DFT results

transition-state theory on optB88-vdW//r2SCAN+rVV10 gives the reaction Hf(NMe2)4 → C8H23HfN4* + H* (by C-H scission; Hf(NMe2)4 = tetrakis(dimethylamido)hafnium) at a full inhibitor layer of acetylacetone (enol) (bound by Hacac → C5H7O2* + H*; 2.6 per nm²) on bare C54-phase TiSi2(001) (1.57 nm² cell, gas at 10 Pa) (remark: not checked against measurements; other bonds change too; the slab has a lower form; with estimated vibrations) a base-10 logarithm of the reverse rate coefficient in s⁻¹ at 250 °C of 0.0.
r2SCAN+rVV10 predicts that H2 adsorbed on wurtzite CoO(0001) with 5.7 bridging OH per nm² (a model of cobalt's native oxide), carrying the product of O-H* + Mo(NtBu)2(NMe2)2 → O-Mo(NtBu)2(NMe2)* + HNMe2 (1.40 nm² cell) (remark: the reference surface relaxed to a lower form) has a dipole moment change per cell upon adsorption (positive end outward = positive) of 0.01 e Å, an adsorption-energy ZPE correction of 0.04 eV and a harmonic adsorption entropy at 250 °C and 1 bar of -63 J/(mol K).
transition-state theory on optB88-vdW//r2SCAN+rVV10 gives MoOCl4 adsorbed on bare Rh(111) (0.99 nm² cell, gas at 10 Pa) (remark: not checked against measurements; a lower, reacted state exists; its electronic state is in doubt; r2SCAN+rVV10's magnetism here may be an artefact) a common logarithm of the fraction of sites occupied by the intact molecule at equilibrium at 250 °C, disregarding reactions of 0.0.
transition-state theory on HSE06-D3(BJ)//r2SCAN+rVV10 gives the reaction Ru(EtCp)* + H2 → RuH(EtCp)* + H* (with that H on an atom that held the fragment) on product state of O-H* + Ru(EtCp)(NC4H4) → O-Ru(EtCp)* + pyrrole on a-Al2O3 at 7.2 OH nm⁻² (1.11 nm² cell, gas at 10 Pa) (remark: not checked against measurements; one patch of a glass that a learned potential made; the precursor's own reaction is doubtful; the product can fall back, so it assumes a further step that takes 1 s; the reference surface relaxed to a lower form; the slab has a lower form) a base-10 logarithm of the per-site net rate in s⁻¹ at 150 °C, assuming no competing reactions of -19.5, a base-10 logarithm of the per-site net rate in s⁻¹ at 250 °C, assuming no competing reactions of -17.9, a base-10 logarithm of the per-site net rate in s⁻¹ at 350 °C, assuming no competing reactions of -16.7 and a base-10 logarithm of the per-site net rate in s⁻¹ at 450 °C, assuming no competing reactions of -15.9.